Simulation summary

LDA on r²SCAN+rVV10 geometries predicts that FE Hf$_{0.5}$Zr$_{0.5}$O$_2$(111) (Pca2_1) between (111)-oriented platinum plates with no voltage across them (6 cation planes thick, ordered alloy, fcc Pt strained to fit the film, abrupt single-domain model, polarization counted from cubic fluorite, with La in place of all the outermost cations and 1/2 O removed for each outermost cation at its top interface, polarized away from the top interface) (remark: not checked against measurements) has an out-of-plane internal field E$_{int}$ in the film (positive if parallel to the polarization) of -6.4 MV/cm.
r²SCAN+rVV10 gives FE Hf$_{0.5}$Zr$_{0.5}$O$_2$(111) (Pca2_1) between (111)-oriented rhodium plates with no voltage across them (6 cation planes thick, ordered alloy, fcc Rh strained to fit the film, abrupt single-domain model, polarization counted from cubic fluorite, with 1/2 H added for each outermost cation at its top interface, polarized away from the top interface) (remark: not checked against measurements) an out-of-plane internal field E$_{int}$ in the film (positive if parallel to the polarization) of 0.2 MV/cm.
TASK on r²SCAN+rVV10 geometries predicts that a shorted metal-ferroelectric-metal structure of Pca2_1 Hf$_{0.5}$Zr$_{0.5}$O$_2$(001) with Ti-terminated TiN(111) as top and bottom electrodes (ordered-alloy film 8 cation planes thick, rock-salt TiN strained to match it, abrupt single-domain model, polarization from the cubic fluorite reference, top interface with Nb taking the metal sites of the electrode's first plane, P pointing away from the top interface) (remark: not checked against measurements; the film became distorted at an interface) has an out-of-plane internal field E$_{int}$ in the film (positive if parallel to the polarization) of -4.2 MV/cm.
PBEsol on r²SCAN+rVV10 geometries predicts that a shorted capacitor of polar (Pca21) Hf0.5Zr0.5O2 (001) between Ta(110) electrodes (8 cation planes thick, ordered alloy, bcc Ta strained to fit the film, abrupt single-domain model, polarization counted from cubic fluorite) (remark: not checked against measurements) has an out-of-plane internal field E$_{int}$ in the film (positive if parallel to the polarization) of 3.0 MV/cm.
PBEsol on r²SCAN+rVV10 geometries gives a short-circuited Mo(110)/HfO$_2$(001)/Mo(110) capacitor with a polar Pca2_1 film (10-cation-layer film, bcc-Mo strained to the film lattice, abrupt monodomain model, polarization referenced to the cubic fluorite phase) (remark: not checked against measurements) an out-of-plane internal field E$_{int}$ in the film (positive if parallel to the polarization) of 1.9 MV/cm.
TASK on r²SCAN+rVV10 geometries gives a wurtzite Al$_{0.67}$Sc$_{0.33}$N(0001) capacitor with short-circuited Pt(111) electrodes (t = 8 cation planes, chain-ordered alloy with zigzag chains of the less abundant cation, fcc Pt lattice-matched to the film by strain, abrupt single-domain model, 1 ML Ti replacing the outermost electrode plane at the top interface, P away from the top interface) (remark: not checked against measurements; an electrode reconstructed) an out-of-plane internal field E$_{int}$ in the film (positive if parallel to the polarization) of 11.6 MV/cm.
LDA on r²SCAN+rVV10 geometries predicts that a wurtzite Al$_{0.67}$Sc$_{0.33}$N(0001) capacitor with short-circuited Mo(110) electrodes (8 cation planes thick, ordered alloy with zigzag chains of the rarer cation, bcc Mo strained to fit the film, single domain, with 1/3 O added for each outermost cation at its top interface, polarized away from the top interface) (remark: not checked against measurements; an interface reacted) has an out-of-plane internal field E$_{int}$ in the film (positive if parallel to the polarization) of 0.0 MV/cm.
PBEsol on r²SCAN+rVV10 geometries gives a shorted capacitor of polar (Pca21) ZrO2 (001) between NiAl(110) electrodes (8 cation planes thick, CsCl-type NiAl strained to fit the film, abrupt single-domain model, polarization counted from cubic fluorite) (remark: not checked against measurements; the electrode is strained by up to 7.8%; an electrode reconstructed) an out-of-plane internal field E$_{int}$ in the film (positive if parallel to the polarization) of -1.1 MV/cm.
r²SCAN+rVV10 gives a shorted capacitor of wurtzite Al0.67Sc0.33N (0001) on Pt(111) and under Nb-ended NbN(111) (8 cation planes thick, ordered alloy with zigzag chains of the rarer cation, fcc Pt and rock-salt NbN strained to fit the film, abrupt single-domain model, polarized toward the top interface) (remark: not checked against measurements; the top electrode is strained by up to 5.0%; a band edge is near the Fermi level in r2SCAN+rVV10, so carriers may spill into the film) an out-of-plane internal field E$_{int}$ in the film (positive if parallel to the polarization) of -7.9 MV/cm.
LDA on r²SCAN+rVV10 geometries gives a short-circuited Ag(001)/PbTiO$_3$(001)/Ag(001) capacitor with a tetragonal P4mm film (16-cation-plane film, TiO$_2$-terminated at the bottom and PbO-terminated at the top, Ag (fcc) strained to the film in-plane lattice, sharp interfaces, single domain, polarization up, toward the top electrode) (remark: not checked against measurements; the electrode is strained by up to 5.0%; sensitive to the k-mesh; a band edge is near the Fermi level in r2SCAN+rVV10, so carriers may spill into the film) an out-of-plane internal field E$_{int}$ in the film (positive if parallel to the polarization) of -2.7 MV/cm.
r²SCAN+rVV10 predicts that a shorted metal-ferroelectric-metal structure of Pca2_1 Hf$_{0.5}$Zr$_{0.5}$O$_2$(001) with N-terminated HfN(111) as top and bottom electrodes (film thickness 8 cation planes, ordered cation arrangement, misfit strain taken up by rock-salt HfN, sharp interfaces, no domain walls, P measured from cubic fluorite) (remark: not checked against measurements; the electrode is strained by up to 5.3%; an electrode reconstructed; sensitive to spin) has an out-of-plane internal field E$_{int}$ in the film (positive if parallel to the polarization) of -4.2 MV/cm.
r²SCAN+rVV10 predicts that a shorted capacitor of polar (Pca21) Hf0.5Zr0.5O2 (001) between Ni(001) electrodes (8 cation planes thick, ordered alloy, fcc Ni strained to fit the film, abrupt single-domain model, polarization counted from cubic fluorite) (remark: not checked against measurements) has an out-of-plane internal field E$_{int}$ in the film (positive if parallel to the polarization) of 2.5 MV/cm.
RPBE on r²SCAN+rVV10 geometries predicts that a shorted capacitor of polar (Pca21) Hf0.5Zr0.5O2 (001) between C-ended TaC(111) electrodes (8 cation planes thick, ordered alloy, rock-salt TaC strained to fit the film, single domain, polarization counted from cubic fluorite) (remark: not checked against measurements; an electrode reconstructed; an interface reacted) has an out-of-plane internal field E$_{int}$ in the film (positive if parallel to the polarization) of 3.2 MV/cm.
TASK on r²SCAN+rVV10 geometries predicts that a shorted metal-ferroelectric-metal structure of Pca2_1 HfO$_2$(001) with Zr-terminated ZrB$_2$(0001) as top and bottom electrodes (film: 8 cation layers, single domain, electrodes: AlB$_2$-type ZrB$_2$ strained to film, interfaces: abrupt, polarization reference: cubic fluorite) (remark: not checked against measurements) has an out-of-plane internal field E$_{int}$ in the film (positive if parallel to the polarization) of -3.9 MV/cm.
r²SCAN+rVV10 gives a short-circuited TiB$_2$(0001)/Zn$_{0.67}$Mg$_{0.33}$O(0001)/TiB$_2$(0001) capacitor with a wurtzite film and B-terminated electrodes (abrupt-interface single-domain slab with 8 cation planes, minority cations forming ordered zigzag chains, film lattice imposed in plane on AlB$_2$-type TiB$_2$) (remark: not checked against measurements; the electrode is strained by up to 7.3%; an electrode reconstructed; carriers spilled into the film in r2SCAN+rVV10, so barriers and fields reflect a pinned band edge, not the interface) an out-of-plane internal field E$_{int}$ in the film (positive if parallel to the polarization) of 13.0 MV/cm.
TASK on r²SCAN+rVV10 geometries gives a short-circuited Mo(110)/Hf$_{0.5}$Zr$_{0.5}$O$_2$(001)/Mo(110) capacitor with a polar Pca2_1 film (8 cation planes thick, ordered alloy, bcc Mo strained to fit the film, abrupt single-domain model, polarization relative to cubic fluorite, W replacing the metal in the top electrode's first plane, P pointing toward the top interface) (remark: not checked against measurements) an out-of-plane internal field E$_{int}$ in the film (positive if parallel to the polarization) of 2.7 MV/cm.
PBEsol on r²SCAN+rVV10 geometries predicts that a shorted capacitor of tetragonal (P4mm) BaTiO3 (001) on SrO-ended SrRuO3(001) and under TiN(001) (17 cation planes thick, ending in TiO2, cubic perovskite SrRuO3 and rock-salt TiN strained to fit the film, abrupt single-domain model, polarized away from the top interface, reached by spontaneous reversal from the opposite polarity) (remark: not checked against measurements; the top electrode is strained by up to 6.1%; sensitive to spin; carriers spilled into the film in r2SCAN+rVV10, so barriers and fields reflect a pinned band edge, not the interface) has an out-of-plane internal field E$_{int}$ in the film (positive if parallel to the polarization) of 0.1 MV/cm.
self-consistent HSE06 on r²SCAN+rVV10 geometries predicts that a wurtzite GaN(0001) capacitor with short-circuited Rh(111) electrodes (8-cation-plane slab, fcc Rh epitaxially strained to the slab, atomically abrupt contacts, no domain walls) (remark: not checked against measurements; a hybrid is unreliable in the metal) has an out-of-plane internal field E$_{int}$ in the film (positive if parallel to the polarization) of 0.3 MV/cm.
TASK on r²SCAN+rVV10 geometries predicts that a shorted capacitor of polar (Pca21) Hf0.5Zr0.5O2 (111) between Ir(111) electrodes (6 cation planes thick, ordered alloy, fcc Ir strained to fit the film, abrupt single-domain model, polarization counted from cubic fluorite, with 1 O removed for each outermost cation at its top interface, polarized away from the top interface) (remark: not checked against measurements) has an out-of-plane internal field E$_{int}$ in the film (positive if parallel to the polarization) of 4.6 MV/cm.
r²SCAN+rVV10 gives FE ZrO$_2$(111) (Pca2_1) between (111)-oriented silver plates with no voltage across them (6 cation layers, mismatch taken up by straining the fcc Ag, abrupt interfaces, no domain walls, P = 0 taken at cubic fluorite) (remark: not checked against measurements; the electrode is strained by up to 6.2%) an out-of-plane internal field E$_{int}$ in the film (positive if parallel to the polarization) of -3.2 MV/cm.
r²SCAN+rVV10 gives a wurtzite Al$_{0.67}$Sc$_{0.33}$N(0001) capacitor with short-circuited W(110) electrodes (8 cation planes thick, ordered alloy with zigzag chains of the rarer cation, bcc W strained to fit the film, abrupt single-domain model, with 1/3 N removed for each outermost cation at its top interface, polarized away from the top interface) (remark: not checked against measurements) an out-of-plane internal field E$_{int}$ in the film (positive if parallel to the polarization) of 3.0 MV/cm.
PBEsol on r²SCAN+rVV10 geometries predicts that a shorted metal-ferroelectric-metal structure of Pca2_1 HfO$_2$(001) with N-terminated WN(0001) as top and bottom electrodes (film: 8 cation layers, single domain, electrodes: NiAs-type WN strained to film, interfaces: abrupt, polarization reference: cubic fluorite) (remark: not checked against measurements; the electrode is strained by up to 6.7%; an electrode reconstructed) has an out-of-plane internal field E$_{int}$ in the film (positive if parallel to the polarization) of 17.6 MV/cm.
r²SCAN+rVV10 predicts that a Pca2_1 Hf$_{0.5}$Zr$_{0.5}$O$_2$(001) ferroelectric capacitor with Si-terminated CoSi$_2$(001) electrodes under short-circuit boundary conditions (8 cation planes thick, ordered alloy, fluorite-type CoSi2 strained to fit the film, abrupt single-domain model, polarization counted from cubic fluorite, with 1/2 O added and 1/2 H added for each outermost cation at its top interface, polarized away from the top interface) (remark: not checked against measurements; the electrode is strained by up to 5.1%; an electrode reconstructed) has an out-of-plane internal field E$_{int}$ in the film (positive if parallel to the polarization) of -4.7 MV/cm.
TASK on r²SCAN+rVV10 geometries gives a short-circuited Rh(001)/PbZr$_{0.5}$Ti$_{0.5}$O$_3$(001)/Rh(001) capacitor with a tetragonal P4mm film (16 cation planes thick, ending in (Zr,Ti)O2 below and PbO above, ordered alloy, fcc Rh strained to fit the film, single domain, polarized away from the top interface) (remark: not checked against measurements; the electrode is strained by up to 6.0%; an interface reacted) an out-of-plane internal field E$_{int}$ in the film (positive if parallel to the polarization) of -1.4 MV/cm.
r²SCAN+rVV10 gives a shorted capacitor of wurtzite Al0.86B0.14N (0001) between Nb-ended NbN(111) electrodes (8 cation planes thick, ordered alloy with zigzag chains of the rarer cation, rock-salt NbN strained to fit the film, single domain) (remark: not checked against measurements; an electrode reconstructed; an interface reacted) an out-of-plane internal field E$_{int}$ in the film (positive if parallel to the polarization) of 2.5 MV/cm.
r²SCAN+rVV10 predicts that a short-circuited Pt(001)/BaTiO$_3$(001)/Pt(001) capacitor with a tetragonal P4mm film (17 cation planes, BaO termination, platinum (fcc) strained to fit the film, abrupt single-domain model, lanthanum replacing every outermost cation at the top interface, polarization pointing away from the top) (remark: not checked against measurements) has an out-of-plane internal field E$_{int}$ in the film (positive if parallel to the polarization) of 0.7 MV/cm.
RPBE on r²SCAN+rVV10 geometries gives a short-circuited Al(111)/HfO$_2$(001)/Al(111) capacitor with a polar Pca2_1 film (8 cation layers, mismatch taken up by straining the fcc Al, abrupt interfaces, no domain walls, P = 0 taken at cubic fluorite) (remark: not checked against measurements; the electrode is strained by up to 7.3%) an out-of-plane internal field E$_{int}$ in the film (positive if parallel to the polarization) of 1.1 MV/cm.
TASK on r²SCAN+rVV10 geometries gives a polar Pca2_1 Hf$_{0.5}$Zr$_{0.5}$O$_2$(001) slab between two RuAl(110) electrodes held at the same potential (8 cation planes thick, ordered, RuAl in the CsCl structure strained to the film, abrupt single-domain, cubic fluorite reference for P, 1/2 N excess per outermost cation at the top interface, P oriented away from the top interface) (remark: not checked against measurements) an out-of-plane internal field E$_{int}$ in the film (positive if parallel to the polarization) of -0.4 MV/cm.
PBEsol on r²SCAN+rVV10 geometries gives a wurtzite Ga$_{0.67}$Sc$_{0.33}$N(0001) capacitor with short-circuited Mo(110) electrodes (8 layers of cations, ordered alloy, minority-cation zigzag chains, bcc Mo electrode at the film's in-plane lattice constant, monodomain) (remark: not checked against measurements; the electrode is strained by up to 5.2%; an interface reacted) an out-of-plane internal field E$_{int}$ in the film (positive if parallel to the polarization) of 0.5 MV/cm.
LDA on r²SCAN+rVV10 geometries gives a short-circuited asymmetric capacitor of tetragonal BaTiO$_3$ (001) (P4mm) on SrRuO$_3$(001) with SrO termination, topped by Au(001) (thickness 17 cation planes, TiO$_2$ ending, SrRuO$_3$ (cubic perovskite) and Au (fcc) strained to fit the film, abrupt monodomain, downward polarization reached by spontaneous reversal of an initially upward one) (remark: not checked against measurements; sensitive to the k-mesh; a band edge is near the Fermi level in r2SCAN+rVV10, so carriers may spill into the film) an out-of-plane internal field E$_{int}$ in the film (positive if parallel to the polarization) of -0.2 MV/cm.
r²SCAN+rVV10 gives a shorted metal-ferroelectric-metal structure of Pca2_1 HfO$_2$(001) with V-terminated VN(111) as top and bottom electrodes (8 cation layers, rock-salt VN strained to match the film, abrupt interfaces, single domain, polarization referenced to cubic fluorite) (remark: not checked against measurements) an out-of-plane internal field E$_{int}$ in the film (positive if parallel to the polarization) of 2.9 MV/cm.
RPBE on r²SCAN+rVV10 geometries predicts that a KNbO$_3$(001) thin-film capacitor (polar tetragonal P4mm phase) with Ru-terminated RuAl(001) electrodes at zero bias (short circuit) (16-cation-plane film, NbO$_2$-terminated at the bottom and KO-terminated at the top, RuAl (CsCl type) strained to the film in-plane lattice, sharp interfaces, single domain, polarization up, toward the top electrode) (remark: not checked against measurements; the electrode is strained by up to 5.8%; sensitive to the k-mesh; carriers spilled into the film in r2SCAN+rVV10, so barriers and fields reflect a pinned band edge, not the interface) has an out-of-plane internal field E$_{int}$ in the film (positive if parallel to the polarization) of -2.2 MV/cm.